Simulation summary

[r²SCAN+rVV10] amorphous HfO2 with 6.7 OH groups/nm², surface O atom (bonded to 2 Hf, and to Si of the adsorbate; 1.3 Å below the adsorbate-free surface's top heavy atom) beside reacted SiH2 (turned into H3OSi (with OH from the slab, on O)), adsorption density 0.84 nm⁻² (remark: one small patch, and a learned potential made the glass; other products may be lower): shortest bond length O-Hf = 2.11 Å, longest bond length O-Hf = 2.26 Å, bond length O-Si (to the adsorbate) = 1.66 Å